First-principles data

r2SCAN+rVV10 run on Im-3m K(110) on P63/mmc Ti3Al(10-10), fit 2 finished: work of separation = 0.957 J/m², shortest film–substrate distance = 3.52 angstrom, contact potential difference = -1.79 eV
r2SCAN+rVV10 run on Ti3AlC2(0001) deposited on Sr2TiO4(001) (remark: this method failed a lab check: work of separation) finished: work of separation = 1.83 J/m²
r2SCAN+rVV10 run on SrSb2O6(10-11) deposited on TiO2(101) (P42/mnm), fit 2 finished: work of separation = 1.25 J/m², shortest film–substrate distance = 1.88 angstrom, interface dipole potential = -0.0578 eV
r2SCAN+rVV10 run on Au(100) deposited on SnTe(100) (remark: this method failed a lab check: work of separation) finished: work of separation = 1.25 J/m²
r2SCAN+rVV10 run on CuS(0001) deposited on bcc W(100), fit 2 finished: work of separation = 4.54 J/m², shortest film–substrate distance = 2.26 angstrom, contact potential difference = -0.733 eV
r2SCAN+rVV10 run on CuInTe2(103) deposited on CrN(100) finished: work of separation = 0.775 J/m², shortest film–substrate distance = 1.91 angstrom, interface dipole potential = 0.922 eV
a dielectric-dependent hybrid+SOC run on LaScO3/La0.5Bi0.5ScO3 on LaScO3(001) finished: VBM of the first layer relative to the second layer = -0.750 eV, calculated bandgap of the first layer = 6.17 eV, calculated bandgap of the second layer = 3.85 eV
r2SCAN+rVV10 with HSE06 band edges run on orthorhombic perovskite-type LaInO3(100)/In(101) interface finished: n-type Schottky barrier height = 1.21 eV
r2SCAN+rVV10 run on ζ-Fe2N-type Mo2C(111)/RuAl(110) interface finished: work of separation = 3.60 J/m², interfacial work of adhesion (bounded above by 2γ of the metal) = 3.60 J/m², Young's contact angle = 70.5 deg, interfacial separation = 1.66 angstrom
r2SCAN+rVV10 run on monoclinic HfZrO4(10-2) [ferroelectric hafnia (210)] deposited on MgGeN2(010) finished: work of separation = 1.92 J/m², shortest film–substrate distance = 1.88 angstrom, interface dipole potential = -0.669 eV
r2SCAN+rVV10 run on Fddd TiSi2(001) on P212121 BeO2H2(101) finished: shortest film–substrate distance = 2.06 angstrom, interface dipole potential = 1.24 eV
r2SCAN+rVV10 run on ZnGa2O4(110) deposited on Mg2GeO4(110) finished: work of separation = 4.23 J/m², shortest film–substrate distance = 1.77 angstrom, interface dipole potential = 0.446 eV